Relaxed structures from a DFT study of these cases:
- the W-C pair (W on Mo's site and interstitial C) in Mo (Im-3m); 108-site supercell
- W on Mo's site in Mo (Im-3m); 108-site supercell
- interstitial C in Mo (Im-3m); 108-site supercell

They can include metastable forms, forms that only their symmetry keeps from distorting, and reference structures, such as a clean host or a free molecule. Many lattices were held, and may come from another functional. Learned potentials proposed many of the starting structures, and made any amorphous part.

A supercell with W in place of Mo (107 Mo and 1 W atoms), relaxed in r2SCAN:
108
Lattice="0 -9.4647 -9.4647 9.4647 -9.4647 0 -9.4647 -9.4647 0" pbc="T T T"
W -1.577 -23.662 -7.887
Mo 1.576 -23.662 -7.887
Mo -4.733 -20.506 -7.887
Mo -1.577 -20.509 -7.887
Mo 1.578 -20.506 -7.887
Mo 4.733 -20.507 -7.887
Mo -7.886 -17.353 -7.887
Mo -4.732 -17.352 -7.887
Mo -1.577 -17.353 -7.887
Mo 1.577 -17.352 -7.887
Mo 4.731 -17.353 -7.887
Mo 7.887 -17.35 -7.887
Mo -4.733 -14.197 -7.887
Mo -1.577 -14.197 -7.887
Mo 1.578 -14.197 -7.887
Mo 4.734 -14.197 -7.887
Mo -1.577 -11.041 -7.887
Mo 1.577 -11.042 -7.887
Mo 0.001 -22.083 -6.309
Mo -3.155 -18.929 -6.31
Mo 0 -18.929 -6.31
Mo 3.155 -18.929 -6.31
Mo -6.31 -15.774 -6.31
Mo -3.155 -15.774 -6.31
Mo 0 -15.774 -6.31
Mo 3.155 -15.774 -6.31
Mo 6.309 -15.776 -6.309
Mo -6.31 -12.62 -6.31
Mo -3.155 -12.62 -6.31
Mo 0 -12.62 -6.31
Mo 3.155 -12.62 -6.31
Mo 6.309 -12.618 -6.309
Mo -3.155 -9.465 -6.31
Mo 0 -9.465 -6.31
Mo 3.155 -9.465 -6.31
Mo 0.001 -6.311 -6.309
Mo -1.577 -20.506 -4.731
Mo 1.578 -20.506 -4.731
Mo -4.732 -17.351 -4.733
Mo -1.577 -17.352 -4.733
Mo 1.577 -17.351 -4.733
Mo 4.731 -17.353 -4.731
Mo -7.886 -14.197 -4.731
Mo -4.732 -14.197 -4.733
Mo -1.577 -14.197 -4.731
Mo 1.577 -14.197 -4.733
Mo 4.731 -14.197 -4.731
Mo 7.887 -14.197 -4.734
Mo -4.732 -11.043 -4.733
Mo -1.577 -11.042 -4.733
Mo 1.577 -11.043 -4.733
Mo 4.731 -11.041 -4.731
Mo -1.577 -7.888 -4.731
Mo 1.578 -7.888 -4.731
Mo 0 -18.929 -3.155
Mo -3.155 -15.774 -3.155
Mo 0 -15.774 -3.155
Mo 3.155 -15.775 -3.155
Mo -6.31 -12.62 -3.155
Mo -3.155 -12.62 -3.155
Mo 0 -12.62 -3.155
Mo 3.155 -12.62 -3.155
Mo 6.31 -12.62 -3.155
Mo -6.31 -9.465 -3.155
Mo -3.155 -9.465 -3.155
Mo 0 -9.465 -3.155
Mo 3.155 -9.465 -3.155
Mo 6.31 -9.465 -3.155
Mo -3.155 -6.31 -3.155
Mo 0 -6.31 -3.155
Mo 3.155 -6.31 -3.155
Mo 0 -3.155 -3.155
Mo -1.577 -17.353 -1.578
Mo 1.578 -17.353 -1.578
Mo -4.733 -14.197 -1.578
Mo -1.577 -14.197 -1.576
Mo 1.578 -14.197 -1.578
Mo 4.733 -14.197 -1.577
Mo -7.888 -11.043 -1.577
Mo -4.733 -11.041 -1.578
Mo -1.577 -11.041 -1.578
Mo 1.578 -11.041 -1.578
Mo 4.733 -11.043 -1.577
Mo 7.887 -11.042 -1.577
Mo -4.732 -7.887 -1.577
Mo -1.577 -7.887 -1.577
Mo 1.577 -7.887 -1.577
Mo 4.731 -7.888 -1.578
Mo -1.577 -4.732 -1.578
Mo 1.577 -4.732 -1.577
Mo 0.001 -15.776 -0.001
Mo -3.156 -12.618 -0.001
Mo 0.001 -12.618 -0.001
Mo 3.155 -12.62 0
Mo -6.31 -9.465 0
Mo -3.155 -9.465 0
Mo 0 -9.465 0
Mo 3.155 -9.465 0
Mo 6.31 -9.465 0
Mo -6.31 -6.31 0
Mo -3.155 -6.31 0
Mo 0 -6.31 0
Mo 3.155 -6.31 0
Mo 6.309 -6.311 -0.001
Mo -3.155 -3.155 0
Mo 0 -3.155 0
Mo 3.155 -3.155 0
Mo 0 0 0

A supercell with W in place of Mo and interstitial C (1 C, 107 Mo and 1 W atoms), relaxed in r2SCAN:
109
Lattice="0 -9.4647 -9.4647 9.4647 -9.4647 0 -9.4647 -9.4647 0" pbc="T T T"
Mo 3.135 -25.235 -9.463
Mo 3.175 -15.771 -9.463
Mo -3.122 -25.232 -9.432
Mo -0.033 -25.232 -9.432
Mo 1.577 -23.633 -7.887
W -1.577 -23.291 -7.887
Mo -4.742 -20.478 -7.887
Mo 1.587 -20.478 -7.887
Mo 4.726 -20.529 -7.887
Mo -1.577 -20.395 -7.887
Mo 7.887 -17.725 -7.887
Mo -7.887 -17.376 -7.887
Mo 4.732 -17.376 -7.887
Mo -4.741 -17.339 -7.887
Mo -1.577 -17.321 -7.887
Mo 1.587 -17.339 -7.887
C 7.887 -15.784 -7.887
Mo -4.742 -14.204 -7.887
Mo -1.577 -14.225 -7.887
Mo 1.588 -14.204 -7.887
Mo 4.733 -14.168 -7.887
Mo -1.577 -11.155 -7.887
Mo 1.584 -11.064 -7.887
Mo -0.033 -25.232 -6.342
Mo 0.032 -22.022 -6.277
Mo -6.306 -18.923 -6.307
Mo -3.159 -18.899 -6.306
Mo 0.004 -18.899 -6.306
Mo 3.151 -18.923 -6.307
Mo -6.329 -15.771 -6.312
Mo -3.162 -15.771 -6.302
Mo 0.007 -15.771 -6.302
Mo 3.175 -15.771 -6.312
Mo 6.342 -15.767 -6.342
Mo -6.306 -12.618 -6.306
Mo -3.159 -12.643 -6.306
Mo 0.004 -12.643 -6.306
Mo 3.151 -12.618 -6.306
Mo 6.277 -12.557 -6.277
Mo -3.184 -9.517 -6.281
Mo 0.029 -9.517 -6.281
Mo -1.577 -20.478 -4.723
Mo 1.587 -20.492 -4.723
Mo -4.737 -17.342 -4.728
Mo -1.577 -17.339 -4.723
Mo 1.582 -17.342 -4.728
Mo 4.733 -17.349 -4.733
Mo -7.886 -14.196 -4.731
Mo -4.737 -14.201 -4.728
Mo -1.577 -14.204 -4.722
Mo 1.582 -14.201 -4.728
Mo 4.731 -14.196 -4.731
Mo 7.887 -14.168 -4.733
Mo -4.74 -11.05 -4.725
Mo -1.577 -11.064 -4.726
Mo 1.585 -11.05 -4.725
Mo 4.723 -11.027 -4.723
Mo -1.577 -7.911 -4.732
Mo 1.577 -7.884 -4.733
Mo -3.158 -18.923 -3.158
Mo 0.003 -18.923 -3.158
Mo 3.155 -18.925 -3.155
Mo -6.31 -15.771 -3.155
Mo 3.155 -15.771 -3.155
Mo 6.312 -15.771 -3.175
Mo -6.31 -12.616 -3.155
Mo -3.158 -12.618 -3.159
Mo 0.004 -12.618 -3.159
Mo 3.155 -12.616 -3.155
Mo 6.306 -12.618 -3.151
Mo -3.158 -9.458 -3.151
Mo 0.003 -9.458 -3.151
Mo 3.155 -9.46 -3.155
Mo -0.002 -6.306 -3.175
Mo 0.004 -3.153 -3.151
Mo -3.153 -15.771 -3.135
Mo -0.002 -15.771 -3.135
Mo -1.577 -17.376 -1.578
Mo 1.577 -17.349 -1.577
Mo -4.733 -14.196 -1.579
Mo -1.577 -14.168 -1.577
Mo 1.579 -14.196 -1.579
Mo 4.728 -14.201 -1.582
Mo -7.88 -11.05 -1.585
Mo 4.725 -11.05 -1.585
Mo 7.887 -11.064 -1.584
Mo -4.742 -11.027 -1.587
Mo -1.577 -11.014 -1.587
Mo 1.587 -11.027 -1.587
Mo -4.737 -7.877 -1.582
Mo -1.577 -7.874 -1.587
Mo 1.582 -7.877 -1.582
Mo 4.733 -7.884 -1.577
Mo -1.577 -4.739 -1.588
Mo 1.582 -4.736 -1.582
Mo -3.187 -12.557 -0.032
Mo 0.032 -12.557 -0.032
Mo 3.159 -12.618 -0.004
Mo -9.436 -9.517 -0.029
Mo -6.306 -9.458 -0.003
Mo 3.151 -9.458 -0.003
Mo 6.281 -9.517 -0.029
Mo -3.159 -9.435 -0.004
Mo 0.004 -9.435 -0.004
Mo -3.162 -6.306 -0.007
Mo 0.007 -6.306 -0.007
Mo -3.159 -3.178 -0.004
Mo 0.004 -3.178 -0.004
Mo 3.151 -3.153 -0.004

A supercell with W in place of Mo and interstitial C (1 C, 107 Mo and 1 W atoms), relaxed in r2SCAN:
109
Lattice="0 -9.4647 -9.4647 9.4647 -9.4647 0 -9.4647 -9.4647 0" pbc="T T T"
Mo 3.15 -22.08 -9.458
Mo -6.315 -18.934 -9.458
Mo -3.155 -18.939 -9.455
Mo 0.004 -18.935 -9.458
Mo -6.32 -15.775 -9.455
Mo 0.01 -15.775 -9.455
Mo -3.155 -12.61 -9.455
Mo 0.004 -12.615 -9.458
Mo -3.155 -15.775 -9.434
W -1.616 -23.701 -7.887
Mo 1.555 -23.664 -7.887
Mo -4.732 -20.526 -7.887
Mo -1.58 -20.529 -7.887
Mo 1.578 -20.507 -7.887
Mo 4.734 -20.487 -7.887
Mo -7.906 -17.352 -7.887
Mo -4.741 -17.36 -7.887
Mo -1.57 -17.361 -7.887
Mo 1.598 -17.35 -7.887
Mo 4.77 -17.314 -7.887
Mo 7.852 -17.321 -7.887
C 6.309 -15.775 -7.887
Mo -4.742 -14.19 -7.887
Mo -1.57 -14.19 -7.887
Mo 1.597 -14.2 -7.887
Mo 4.763 -14.232 -7.887
Mo -1.58 -11.023 -7.887
Mo 1.577 -11.043 -7.887
Mo -0.001 -22.086 -6.309
Mo 3.15 -22.08 -6.317
Mo -3.155 -18.939 -6.32
Mo 0.004 -18.935 -6.317
Mo 3.155 -18.929 -6.31
Mo -6.32 -15.775 -6.32
Mo -3.155 -15.775 -6.341
Mo 0.01 -15.775 -6.32
Mo 3.155 -15.774 -6.284
Mo -3.155 -12.61 -6.32
Mo 0.004 -12.615 -6.316
Mo 3.155 -12.62 -6.31
Mo 6.308 -12.619 -6.284
Mo -3.155 -9.465 -6.284
Mo 0 -9.465 -6.31
Mo 3.15 -9.47 -6.316
Mo 0 -6.312 -6.284
Mo 6.312 -15.773 -5.936
Mo -4.736 -17.356 -4.759
Mo -1.574 -17.356 -4.759
Mo -4.737 -14.193 -4.759
Mo -1.574 -14.194 -4.758
Mo -1.575 -20.503 -4.734
Mo 1.578 -20.507 -4.732
Mo 1.573 -17.355 -4.735
Mo 4.704 -17.38 -4.676
Mo -7.883 -14.194 -4.734
Mo 1.573 -14.194 -4.735
Mo 4.703 -14.169 -4.675
Mo 7.915 -14.169 -4.677
Mo -4.736 -11.046 -4.735
Mo -1.575 -11.046 -4.735
Mo 1.576 -11.043 -4.732
Mo 4.728 -11.038 -4.733
Mo -1.55 -7.917 -4.675
Mo 1.582 -7.892 -4.733
Mo -3.155 -15.775 -3.27
Mo -3.155 -18.937 -3.179
Mo 0.008 -18.938 -3.166
Mo -6.317 -15.775 -3.179
Mo 0.007 -15.775 -3.179
Mo -6.318 -12.611 -3.166
Mo -3.155 -12.612 -3.179
Mo 0.007 -12.612 -3.165
Mo 3.147 -9.473 -3.165
Mo 3.148 -15.775 -3.131
Mo -9.457 -12.612 -3.145
Mo 3.146 -12.611 -3.144
Mo 6.309 -12.612 -3.131
Mo -6.318 -9.473 -3.145
Mo -3.155 -9.472 -3.131
Mo 0.008 -9.473 -3.144
Mo 0.007 -6.31 -3.131
Mo -3.155 -6.31 -3.04
Mo -1.55 -17.382 -1.634
Mo 1.582 -17.357 -1.576
Mo -4.762 -14.169 -1.634
Mo -1.549 -14.169 -1.632
Mo 1.581 -14.194 -1.576
Mo 4.728 -14.193 -1.551
Mo -7.888 -11.043 -1.578
Mo -4.737 -11.038 -1.576
Mo -1.575 -11.038 -1.576
Mo 1.578 -11.042 -1.578
Mo 4.729 -11.046 -1.575
Mo 7.89 -11.046 -1.575
Mo -4.736 -7.891 -1.551
Mo -1.574 -7.891 -1.551
Mo 1.573 -7.891 -1.575
Mo 4.704 -7.916 -1.633
Mo -1.574 -4.729 -1.552
Mo 1.573 -4.729 -1.575
Mo -3.153 -15.773 -0.374
Mo 0 -15.777 -0.026
Mo -3.157 -12.619 -0.026
Mo -0.001 -12.621 -0.001
Mo 3.155 -9.464 0.001
Mo 6.31 -9.465 -0.026
Mo 3.155 -6.31 -0.026
Mo 3.155 -3.155 0
Mo 0 0 0

A supercell with W in place of Mo and interstitial C (1 C, 107 Mo and 1 W atoms), relaxed in r2SCAN:
109
Lattice="0 -9.4647 -9.4647 9.4647 -9.4647 0 -9.4647 -9.4647 0" pbc="T T T"
Mo -6.306 -18.933 -9.463
Mo 3.151 -18.933 -9.463
Mo -6.307 -15.771 -9.463
Mo 3.152 -15.771 -9.463
Mo -3.158 -12.623 -9.463
Mo 0.003 -12.623 -9.463
Mo -3.159 -18.933 -9.439
Mo 0.004 -18.933 -9.439
Mo -3.159 -15.771 -9.439
Mo 0.004 -15.771 -9.439
Mo 7.887 -17.35 -8.259
W -1.577 -23.663 -7.911
Mo 1.575 -23.662 -7.887
Mo -4.738 -20.511 -7.881
Mo -1.577 -20.518 -7.878
Mo 1.583 -20.511 -7.881
Mo 4.733 -20.507 -7.887
Mo -7.886 -17.353 -7.913
Mo -4.742 -17.352 -7.878
Mo -1.577 -17.353 -7.857
Mo 1.587 -17.352 -7.878
Mo 4.731 -17.353 -7.913
Mo -4.738 -14.193 -7.881
Mo -1.577 -14.188 -7.878
Mo 1.583 -14.193 -7.881
Mo 4.734 -14.197 -7.887
Mo -1.577 -11.041 -7.913
Mo 1.577 -11.042 -7.887
Mo -0.001 -22.103 -6.309
Mo -3.163 -18.937 -6.31
Mo 0.008 -18.937 -6.31
Mo 3.175 -18.927 -6.31
Mo -6.33 -15.776 -6.31
Mo -3.163 -15.767 -6.31
Mo 0.008 -15.767 -6.31
Mo 3.176 -15.776 -6.31
Mo 6.348 -15.81 -6.312
Mo 9.427 -15.81 -6.312
Mo -6.31 -12.62 -6.31
Mo -3.153 -12.6 -6.31
Mo -0.002 -12.6 -6.31
Mo 3.155 -12.62 -6.31
Mo 6.311 -12.638 -6.309
Mo 3.135 -9.463 -6.31
Mo -3.119 -9.429 -6.31
Mo -0.035 -9.429 -6.31
C -1.577 -7.892 -6.308
Mo -1.577 -17.352 -4.763
Mo -1.577 -20.515 -4.741
Mo 1.583 -20.511 -4.738
Mo -4.741 -17.351 -4.743
Mo 1.586 -17.351 -4.743
Mo 4.731 -17.353 -4.706
Mo -7.887 -14.198 -4.732
Mo -4.737 -14.193 -4.74
Mo -1.577 -14.188 -4.742
Mo 1.582 -14.193 -4.74
Mo 4.732 -14.198 -4.732
Mo 7.887 -14.196 -4.707
Mo -4.731 -11.043 -4.733
Mo -1.577 -11.043 -4.707
Mo 1.577 -11.043 -4.733
Mo 4.727 -11.046 -4.738
Mo 1.578 -7.888 -4.706
Mo -1.577 -7.887 -4.358
Mo 0.003 -22.08 -3.157
Mo -3.159 -18.933 -3.181
Mo 0.004 -18.933 -3.181
Mo 3.151 -18.933 -3.157
Mo -6.306 -15.771 -3.158
Mo -3.159 -15.771 -3.181
Mo 0.004 -15.771 -3.181
Mo 3.151 -15.771 -3.158
Mo -6.31 -12.619 -3.155
Mo -3.158 -12.623 -3.158
Mo 0.003 -12.623 -3.158
Mo 3.155 -12.619 -3.155
Mo 6.306 -12.616 -3.157
Mo 3.159 -9.468 -3.157
Mo -3.183 -9.493 -3.099
Mo 0.029 -9.493 -3.099
Mo -3.183 -6.281 -3.1
Mo 0.028 -6.281 -3.1
Mo -1.577 -17.353 -1.693
Mo 1.585 -17.353 -1.603
Mo -4.741 -14.189 -1.589
Mo -1.577 -14.189 -1.6
Mo 1.586 -14.189 -1.589
Mo 4.725 -14.189 -1.567
Mo -7.88 -11.051 -1.587
Mo 4.725 -11.051 -1.587
Mo -4.741 -11.049 -1.568
Mo -1.577 -11.048 -1.555
Mo 1.586 -11.049 -1.568
Mo 7.887 -11.049 -1.601
Mo -4.739 -7.887 -1.553
Mo 1.584 -7.887 -1.553
Mo 4.724 -7.888 -1.603
Mo -1.577 -4.725 -1.554
Mo 1.585 -4.724 -1.567
Mo -1.577 -7.887 -1.462
Mo -3.183 -15.747 -0.057
Mo 0.028 -15.747 -0.057
Mo -9.437 -9.493 -0.056
Mo 6.282 -9.493 -0.056
Mo -3.159 -12.615 0
Mo 0.005 -12.615 0
Mo 3.155 -12.62 0
Mo 3.155 -3.155 0

A supercell with W in place of Mo and interstitial C (1 C, 107 Mo and 1 W atoms), relaxed in r2SCAN:
109
Lattice="0 -9.4647 -9.4647 9.4647 -9.4647 0 -9.4647 -9.4647 0" pbc="T T T"
Mo -3.183 -15.803 -9.41
Mo 0.028 -15.803 -9.41
Mo -3.183 -12.591 -9.41
Mo 0.028 -12.591 -9.41
W -1.577 -23.662 -7.995
Mo 1.584 -23.662 -7.913
Mo -4.741 -20.498 -7.898
Mo -1.577 -20.501 -7.913
Mo 1.586 -20.498 -7.898
Mo 4.724 -20.499 -7.878
Mo -7.878 -17.361 -7.898
Mo -4.74 -17.36 -7.878
Mo -1.577 -17.36 -7.864
Mo 1.585 -17.36 -7.878
Mo 4.723 -17.361 -7.898
Mo 7.887 -17.358 -7.913
Mo -4.74 -14.197 -7.864
Mo 1.585 -14.197 -7.864
Mo 4.726 -14.197 -7.913
Mo -1.577 -11.034 -7.864
Mo 1.585 -11.034 -7.878
Mo -1.577 -14.197 -7.773
Mo -3.183 -22.056 -6.367
Mo 0.028 -22.056 -6.367
Mo -9.437 -15.802 -6.367
Mo 6.282 -15.802 -6.367
Mo -3.158 -18.926 -6.309
Mo 0.003 -18.926 -6.309
Mo 3.155 -18.929 -6.311
Mo -6.306 -15.778 -6.309
Mo -3.159 -15.778 -6.285
Mo 0.004 -15.778 -6.285
Mo 3.152 -15.778 -6.309
Mo -6.306 -12.616 -6.309
Mo -3.159 -12.616 -6.285
Mo 0.004 -12.616 -6.285
Mo 3.152 -12.616 -6.309
Mo -3.158 -9.468 -6.309
Mo 0.003 -9.468 -6.309
Mo 3.155 -9.465 -6.311
Mo 7.887 -14.197 -5.104
Mo -1.577 -20.506 -4.758
Mo -7.887 -14.197 -4.758
Mo 4.732 -14.197 -4.758
Mo -1.577 -7.888 -4.758
Mo 1.577 -20.507 -4.732
Mo -4.737 -17.356 -4.727
Mo -1.577 -17.362 -4.723
Mo 1.582 -17.356 -4.727
Mo 4.733 -17.352 -4.732
Mo -4.742 -14.197 -4.723
Mo -1.577 -14.197 -4.702
Mo 1.587 -14.197 -4.723
Mo -4.737 -11.038 -4.727
Mo -1.577 -11.033 -4.723
Mo 1.582 -11.038 -4.727
Mo 4.733 -11.042 -4.732
Mo 1.577 -7.887 -4.732
Mo -0.002 -18.949 -3.156
Mo -3.163 -15.782 -3.156
Mo 0.008 -15.782 -3.156
Mo 3.175 -15.773 -3.156
Mo 6.345 -12.654 -3.156
Mo -6.329 -12.622 -3.156
Mo -3.163 -12.612 -3.156
Mo 0.008 -12.612 -3.156
Mo 3.175 -12.622 -3.156
Mo -6.31 -9.465 -3.156
Mo 3.155 -9.465 -3.156
Mo 6.312 -9.484 -3.156
Mo -3.153 -9.445 -3.156
Mo -0.002 -9.445 -3.156
Mo -3.12 -6.275 -3.156
Mo -0.035 -6.275 -3.156
Mo 3.135 -6.308 -3.156
C -1.577 -4.732 -3.154
Mo -0.035 -3.19 -3.156
Mo -1.577 -17.363 -1.589
Mo 1.583 -17.357 -1.586
Mo -4.743 -14.197 -1.589
Mo -1.577 -14.197 -1.605
Mo 1.588 -14.197 -1.589
Mo 4.732 -14.197 -1.552
Mo -7.888 -11.043 -1.578
Mo -4.738 -11.037 -1.586
Mo -1.577 -11.031 -1.589
Mo 1.583 -11.037 -1.586
Mo 4.733 -11.043 -1.578
Mo 7.887 -11.042 -1.552
Mo -4.731 -7.886 -1.578
Mo -1.577 -7.887 -1.552
Mo 1.576 -7.886 -1.578
Mo 4.727 -7.893 -1.586
Mo 1.577 -4.732 -1.552
Mo -1.577 -4.732 -1.204
Mo 0.003 -18.926 -0.004
Mo -3.161 -15.78 -0.029
Mo 0.006 -15.78 -0.029
Mo 3.152 -15.778 -0.004
Mo -6.307 -12.616 -0.004
Mo -3.161 -12.614 -0.029
Mo 0.006 -12.614 -0.029
Mo 3.152 -12.616 -0.004
Mo -6.31 -9.465 -0.002
Mo -3.158 -9.468 -0.004
Mo 0.003 -9.468 -0.004
Mo 3.155 -9.465 -0.002
Mo 6.307 -9.462 -0.004
Mo 3.158 -6.313 -0.004

A supercell with W in place of Mo and interstitial C (1 C, 107 Mo and 1 W atoms), relaxed in r2SCAN:
109
Lattice="0 -9.4647 -9.4647 9.4647 -9.4647 0 -9.4647 -9.4647 0" pbc="T T T"
Mo -0.001 -22.084 -9.439
Mo -3.155 -18.928 -9.439
Mo 6.31 -15.773 -9.439
Mo 3.154 -12.62 -9.439
Mo -3.165 -22.074 -9.097
Mo 1.58 -23.665 -7.889
Mo 1.582 -20.503 -7.889
Mo 4.729 -20.503 -7.913
Mo -7.886 -17.353 -7.887
Mo -1.574 -17.35 -7.889
Mo 1.577 -17.352 -7.887
Mo 4.728 -17.356 -7.889
Mo 7.891 -17.354 -7.889
Mo -4.735 -17.348 -7.889
Mo -4.737 -14.201 -7.913
Mo -1.573 -14.201 -7.913
Mo 1.576 -14.201 -7.889
Mo -1.573 -11.038 -7.913
Mo 1.574 -11.039 -7.889
W -1.549 -23.69 -7.83
Mo -4.763 -20.477 -7.829
Mo -1.55 -20.481 -7.831
Mo 4.706 -14.224 -7.831
Mo -3.154 -12.62 -6.426
Mo 0.009 -22.084 -6.284
Mo 3.148 -22.085 -6.334
Mo -3.154 -18.923 -6.285
Mo 0.008 -18.922 -6.299
Mo 3.147 -18.922 -6.32
Mo 6.31 -18.923 -6.334
Mo -6.317 -15.783 -6.32
Mo -3.154 -15.782 -6.334
Mo 0.008 -15.783 -6.32
Mo 3.147 -15.783 -6.299
Mo 6.309 -15.784 -6.284
Mo 0.007 -12.62 -6.334
Mo 3.149 -12.62 -6.285
Mo 0.008 -9.457 -6.32
Mo 3.147 -9.457 -6.298
Mo 0.01 -6.32 -6.296
Mo 6.311 -12.621 -6.195
Mo -4.76 -14.226 -4.788
Mo -1.548 -14.226 -4.787
Mo -4.76 -11.014 -4.789
Mo -1.548 -11.014 -4.788
Mo -1.573 -20.503 -4.705
Mo 1.575 -20.503 -4.729
Mo -4.734 -17.355 -4.73
Mo -1.573 -17.356 -4.729
Mo 1.577 -17.352 -4.732
Mo 4.728 -17.35 -4.729
Mo -7.889 -14.201 -4.728
Mo 1.581 -14.201 -4.729
Mo 4.728 -14.201 -4.705
Mo 7.891 -14.201 -4.707
Mo 1.581 -11.04 -4.73
Mo 4.728 -11.038 -4.705
Mo -1.574 -7.885 -4.728
Mo 1.58 -7.889 -4.73
Mo -3.154 -12.62 -3.531
Mo -3.154 -15.775 -3.181
Mo 0 -15.775 -3.154
Mo -6.309 -12.62 -3.18
Mo 0.001 -12.62 -3.181
Mo -6.309 -9.465 -3.154
Mo -3.155 -9.465 -3.18
Mo 0 -9.466 -3.154
Mo 3.156 -6.31 -3.154
Mo 0.005 -18.925 -3.147
Mo 3.151 -15.779 -3.147
Mo 3.146 -12.62 -3.144
Mo 6.31 -12.62 -3.124
Mo 3.151 -9.46 -3.147
Mo 6.31 -9.456 -3.144
Mo -3.155 -6.32 -3.144
Mo 0.005 -6.315 -3.148
Mo 0.01 -3.155 -3.144
Mo 1.578 -17.353 -1.577
Mo -1.579 -17.333 -1.577
Mo -4.697 -14.161 -1.578
Mo -1.612 -14.162 -1.575
Mo 1.559 -14.195 -1.577
Mo 4.725 -14.205 -1.577
C -3.152 -12.623 -1.582
Mo -4.697 -11.078 -1.579
Mo -1.614 -11.078 -1.578
Mo -7.867 -11.045 -1.576
Mo 1.558 -11.044 -1.578
Mo 4.726 -11.035 -1.576
Mo 7.895 -11.035 -1.577
Mo -4.73 -7.907 -1.576
Mo -1.579 -7.907 -1.577
Mo 1.577 -7.887 -1.576
Mo 4.734 -7.868 -1.578
Mo -1.569 -4.74 -1.578
Mo 1.598 -4.73 -1.577
Mo 0.005 -18.925 -0.006
Mo 0.001 -15.776 0
Mo 3.151 -15.779 -0.006
Mo 3.145 -12.62 -0.009
Mo 6.31 -12.62 -0.03
Mo -6.309 -9.465 0
Mo -0.001 -9.465 0
Mo 3.15 -9.46 -0.006
Mo 6.31 -9.455 -0.009
Mo -3.155 -6.319 -0.009
Mo 0.005 -6.315 -0.006
Mo 3.156 -6.309 0
Mo 0.009 -3.155 -0.009
